r2SCAN+rVV10 predicts that polar Pca2₁ Hf0.5Zr0.5O2 containing Ba on 3.12% of cation sites together with compensating O-site vacancies on 1.56% of O sites ((001) epitaxial film, biaxial strain of -1%, alloy modelled by one Zr16Hf15BaO63 SQS, spatially uniform switching by oxygen transit through the metal planes, via Pbcm) (remark: this method missed its lab check; real films switch at far lower fields) has an intrinsic coercive field from the path's steepest slope (forward) of 17.4 MV/cm and an intrinsic coercive field from the path's steepest slope (backward) of 18.4 MV/cm.
PBEsol ΔSCF on r2SCAN+rVV10 geometries gives an N atom (in C4H13N2OSn; bonded to 2 C and Sn) of the adsorbed product of the step O-Sn(NMe2)3* + H2O → O-Sn(NMe2)2(OH)* + HNMe2 (earlier: Sn(NMe2)4 binds at O-H and loses NMe2 as HNMe2) on hydroxylated m-HfO2(-111) with terminal and bridging OH coverages of 2.3 and 2.3 nm⁻² (surface coverage 0.76 nm⁻²) (remark: its lab check passed, but had no case like this; the product may have lower forms) a core-level N 1s binding energy (from the vacuum level of the adsorbate-free surface, calibrated to one measured line) of 403.38 eV.